Rb2KTeH [#123], ε_[100] = +1%, uniaxial | r2SCAN+D3(BJ)-ATM | theoretical smallest direct gap: 3.197 eV
CaAgSb [#186] | r2SCANh | theoretical energy gap: 0.77 eV
ordered Al0.25In0.75 [#194] | vdW-DF-C09 | volume: 24.3 Å^3/atom
Sn4SiGe3 [Cm], -0.5% uniaxial strain along [001] | GFN1-xTB (tight binding) | minimum optical phonon frequency ω_min at the Γ point (imaginary modes negative): 20.44 cm⁻¹
ordered Ga0.5Al0.5P0.25Sb0.5As0.25 [#5] | MS1 | hole eff. mass (directional harmonic avg.): 0.232 m_0 | formation energy referenced to the Fmm2 phases of Ga2Al2PAs3 and Ga2Al2PSb3: 6.552 meV atom⁻¹
8H-ZnS [P63mc], -0.8% biaxial strain in the (11-20) plane | vdW-DF-C09 | theoretical energy gap: 2.30 eV [experiment: unstrained ZnS (8H, P63mc): band gap = 3.83 eV]
Ag2PbO2 [#15] | HSE06 | theoretical energy gap: 2.06 eV
C15 ZrCo2, ε_[001] = +1.6%, uniaxial | r2SCAN | average DOS within approximately ±0.2 eV of the Fermi level: 1.223 states/eV per atom | direction-averaged Drude plasma frequency: 3.840 eV | bare in-plane plasma frequency ω_p,ab: 3.822 eV | bare c-axis plasma frequency ω_p,c: 3.876 eV | (ρλ)_avg over directions: 8.467 10⁻¹⁶ Ω m² | resistivity–mean free path product in the basal plane: 8.622 10⁻¹⁶ Ω m²
PdMn7 [Fm-3m], -1% biaxial strain in the (001) plane | PBEsol+SOC | theoretical energy gap: 0.00 eV
ordered In0.5Ga0.5As0.25P0.5Sb0.25 [#3], pressurized to 0.5 GPa | r2SCAN | minimum optical phonon frequency ω_min at the Γ point (imaginary modes negative): 57.37 cm⁻¹
Ca2Al3 [#71] | PBEsol | compression modulus: 48 GPa
BiSbSe2Te [#11], pressurized to 1 GPa | r2SCAN+D3(BJ) | a-axis length: 7.199 angstrom | b-axis lattice constant: 4.148 angstrom | unit cell dimension c: 10.05 angstrom | density: 7.019 g/cm^3 | average nearest-neighbour interatomic distance: 2.821 angstrom | shortest Sb–X distance (X in the first shell): 2.667 angstrom
TaVCSe2 [P3m1], on the lattice of TaNbCSe2 | HSE06+D3(BJ) | theoretical energy gap: 0.00 eV
KBrCl2 [#166], shear strain of +4.5% between the [1-100] and [0001] directions | vdW-DF2 | energy difference ΔE with respect to the unstrained lattice: -0.214 meV atom⁻¹ | tangential stress: -0.053 GPa
MgAsTe [Pmn21] | r2SCAN | average DOS within approximately ±0.2 eV of the Fermi level: 0.422 states/eV per atom | direction-averaged Drude plasma frequency: 3.458 eV | (ρλ)_avg over directions: 23.58 10⁻¹⁶ Ω m²
Ti3S2Se4 [#156] | rVV10 | minimum optical phonon frequency ω_min at the Γ point (imaginary modes negative): 24.89 cm⁻¹